Calculated properties

We ran PBEsol on the neutral point defect Vac(Ti) in FeB-type TiSi (space group Pnma) (32-atom supercell, Si-rich conditions) (remark: doubtful: it includes the strain energy of another functional's geometry) and found that its energy of formation is 1.9 eV. We ran PBEsol on the neutral point defect Te(Se) (site 2 of 3) in Ge2SeTe (space group Cm) (36-atom simulation cell, with respect to the elemental phases) and found that its energy of formation is 0.4 eV. When the neutral point defect Vac(Cl) (site 2 of 2) in AlCl3 (space group C2/m) ((001) biaxial strain ε = +2.4%, 32-atom cell, Cl-rich limit) is calculated with SevenNet-l3i5+D3(BJ) (machine-learned potential), the energy of formation is 2.6 eV. When the neutral point defect Vac(Si) (site 1 of 2) in YSi2TaO8 (space group I-4m2) (36-atom simulation cell, with respect to the elemental phases) is calculated with PBEsol, the energy of formation is 11.0 eV. When the neutral point defect Vac(N) (site 2 of 3) in HfTi4N5 (space group R-3m) (40-atom simulation cell, with respect to the elemental phases) is calculated with r2SCAN (remark: doubtful), the energy of formation is 3.2 eV. When the neutral point defect Li(i) in CaO (space group I4/mmm) ((001) biaxial strain ε = +3%, 32-atom cell, O-rich limit) is calculated with MACE-MPA-0 (machine-learned potential), the energy of formation is 0.8 eV. When the neutral point defect Te(Se) in MoSeTe (space group P-3m1) (biaxial ε∥ = +1.2%, (0001) plane in the ordered lattice's basis, cell size 24 atoms, μi at pure-element values) is calculated with r2SCAN (remark: doubtful: it includes the strain energy of another functional's geometry), the energy of formation is 0.6 eV. When a neutral O vacancy (next to 2 Nb) in K2TaNbO6 (space group P4/mmm) (30-atom cell, from the pure elements) is calculated with LDA, the energy of formation is 5.7 eV. We ran PBE on the neutral point defect Vac(Ge) (site 7 of 7) in Ge7C (space group P3m1) (32-atom supercell, C-rich conditions) (remark: doubtful: it includes the strain energy of another functional's geometry) and found that its energy of formation is 1.6 eV. When the neutral point defect Sr(i) in PbSb2O6-type SrSb2O6 (27-atom simulation cell, with respect to the elemental phases) is calculated with r2SCAN (remark: doubtful: it includes the strain energy of another functional's geometry), the energy of formation is -0.6 eV. When a neutral O vacancy (next to 2 Re) in ReTcO6 (space group P4/mmm) (32-atom cell, from the pure elements) is calculated with PBEsol, the energy of formation is 3.6 eV. We ran PBE on a neutral Li interstitial in PbSiC2 (space group R3m) (under -1% of biaxial strain in the (0001) plane (on the ordered crystal's own axes), 28-atom cell, from the pure elements) (remark: doubtful) and found that its energy of formation is 0.7 eV.